Calculated properties

| Compound | Symmetry | System | Functional | Remark | EA [eV] |
|---|---|---|---|---|---|
| CaAl2O4 | P63 | (11-20) surface, ending in O over 2 Al, from the bulk band edges | hybrid DFT (HSE06) | - | 2.5 |
| (0001) Ca$_{10}$V$_{3}$O$_{12}$(PO$_{4}$)$_{3}$F$_{2}$ surface | P-6 | outermost layer half a layer of Ca, subsurface 3 O, from the bulk band edges | hybrid DFT (HSE06) | - | 1.5 |
| SrAgTeF | P4/nmm | (101) surface, ending in Sr over AgF, from the bulk band edges | DFT (r2SCAN) | - | 1.6 |
| NaH2AsO4·H2O | P21/m | (100) surface, ending in half a plane of Na over 2 O, from the bulk band edges | r2SCAN+rVV10 | - | 1.9 |
| Y(SO$_{4}$)(OH) | P2$_{1}$/c | (011) surface plane, outermost layer O (out of SO), subsurface O (out of YO), half a layer of H, Y (out of YO), 2 O, S (out of SO) and 2 O, from the bulk band edges | DFT (r2SCAN) | - | 1.4 |
| (110) RbNdW$_{2}$O$_{8}$ surface | C2/c | outermost layer O, subsurface 2 O, from the bulk band edges | hybrid DFT (HSE06) | 4f levels left out | 3.0 |
| Mn5O8 | C2/m | (110) surface, ending in O over O and Mn, from the bulk band edges | hybrid DFT (HSE06) | - | 4.5 |
| (10-14) calcite-type ScBO$_{3}$ surface | R-3c | outermost layer O, subsurface ScBO, from the bulk band edges | hybrid DFT (HSE06) | - | 2.1 |
| CoCr2Se4 | C2/m | (20-1) surface, ending in Se over Cr, from the bulk band edges | hybrid DFT (HSE06) | - | 4.4 |
| (100) Ba$_{2}$Cu$_{2}$O$_{5}$ surface | Pna2$_{1}$ | outermost layer O (out of BaO), subsurface Cu, Ba (out of BaO) and O, from the bulk band edges | DFT (r2SCAN) | - | 3.7 |
| (100) TiSnO$_{4}$ surface | I4$_{1}$md | outermost layer O, subsurface TiSnO$_{2}$, from the bulk band edges | DFT (r2SCAN) | - | 5.5 |
| (100) NaAl$_{5}$Ti$_{2}$O$_{12}$ surface | Pbam | outermost layer O, subsurface Ti, Al and 2 O, from the bulk band edges | hybrid DFT (HSE06) | - | 4.8 |